Calculated properties

r²SCAN+rVV10 predicts that a single Ti adatom on suspended single-layer 1H-MoS2 containing one S vacancy in its upper face, at 2% biaxial tension (at the saddle point for penetration through the sheet) has a height above the sheet's mid-plane of 0.55 Å, a Bader charge of Ti of 1.33 e, a Hirshfeld moment of Ti of 0.52 μB, a net spin moment of 2 μB, a shortest Ti-S distance of 2.37 Å and a shortest Ti-Mo distance of 2.43 Å.
ωB97M-V//r²SCAN+rVV10 with a CCSD(T) cluster correction gives the etch step (*O)2Si(OH)2 + HF(g) + NH3(g) → (*O)SiF(OH)2 + *OH + NH3(g) (HF breaking the Si-O back bond, with NH3 as the proton's relay) on amorphous SiO2 surface with 4.1 OH nm⁻² (site with one Si atom initially bonded to four O atoms (1.60, 1.63, 1.64, 1.64 Å), 1.45 nm² surface cell) (remark: r2SCAN+rVV10 missed its lab check on barriers; a higher saddle may lie on the way; one patch of a glass that a learned potential made; one site of one small amorphous model; the saddle covers only a later part of the step; the saddle covers only part of the step; the surface is metastable, as it has a lower form) a reverse barrier (from the adsorbed products) of 0.19 eV.
r²SCAN ΔSCF predicts that an In atom (neighbours O at 2.15, 2.20, 2.21, 2.21 and 2.45 Å; H at 1.83 Å; nearest metal In at 3.00 Å; 1.83 Å from the defect) at an O vacancy holding two H (charge 0; as two H on metals; the missing O was bonded to 1 In and 2 Ga; nearest metals Ga at 1.8 Å, In at 2.2 Å, Ga at 2.4 Å, Ga at 3.4 Å and Ga at 3.8 Å) in amorphous In-Ga-Zn oxide (In:Ga:Zn = 2:3:1) (remark: not checked against measurements; a learned potential made the glass) has a core-level In 3d binding-energy shift (relative to its element's mean in the defect-free film) of 0.14 eV.
HSE06 (partly with r²SCAN force constants) + T-matrix and Boltzmann transport predicts that substitutional Cr on the Ga site (Cr_{Ga}) in gallium monophosphide (1 × 10^20 defects per cm^3, each with charge -1 and 4 unpaired electrons, no phonon scattering by free carriers) (remark: the same calculation in r2SCAN missed its lab check on dopants that give free carriers; the defect's scattering is probably a little low; leaves out scattering by the defect's spin or reorientation; rough, as its electronic state depends on the k-points) has a mean phonon-defect scattering rate from the force-constant change alone (0.5 THz) of 0.20 ns⁻¹, a mean phonon-defect scattering rate from the force-constant change alone (1 THz) of 5.6 ns⁻¹, a mean phonon-defect scattering rate from the force-constant change alone (1.5 THz) of 96 ns⁻¹, a mean phonon-defect scattering rate from the force-constant change alone (2 THz) of 120 ns⁻¹ and a mean phonon-defect scattering rate from the force-constant change alone (3 THz) of 69 ns⁻¹.
r²SCAN on HSE06 geometries predicts that substitutional Ni on the Si site (Ni_{Si}) in 3C-carborundum in F-43m (3C polytype, q = +1, S = 1/2, near-C3v symmetry) has a net spin on all the C atoms of 0.44 electrons, a net spin on all the Ni atoms of 0.49 electrons and a net spin on all the Si atoms of 0.07 electrons.
r²SCAN+rVV10 predicts that the reaction Si-CH3 + H2S → Si-SH + CH4 of one molecule with one Si-CH3 bond in organosilicate glass (SiCOH) with one methyl group to each Si (modelled as Si22C22O33H66) (at one 1.85 Å bond picked for a low transition state, with the attacked Si bonded to 2 O and 2 C, and the leaving C to 3 H and 1 Si at angles of 111°, 111° and 113° to the bond, in the product) (remark: the glass is a bond-switching model) has a distance from the attacked Si to the molecule's S of 2.13 Å.
LDA on PBEsol geometries gives randomly placed Ru atoms on Rh sites in Rh in Fm-3m (5.8 per 100 lattice sites) a density of states at the Fermi level of 1.2 states/(eV atom).
HSE06 gives an interstitial F atom neighboring substitutional P on the N site (F_{i}–P_{N}) in gallium mononitride (N↑ − N↓ equivalent to 0 μB at q = +1 and 1 μB at q = 0) (remark: one charge is never the lowest (negative U); such values missed their lab check) a relaxation energy (charge +1, from the geometry of charge 0) of 1.62 eV.